Simulation summary

PBE0 run on trigonal CuAlTe2 (copper aluminium ditelluride) [P3m1, #156], -2% biaxial strain parallel to (0001) finished: calculated minimum vertical band gap = 0.859 eV; vs lab value: unstrained CuAlTe2 (I-42d): band gap = 2.06 eV (approximate)
PET-OMat-S (machine-learned potential) run on In3P2Sb [P3m1] finished: K0 = 46 GPa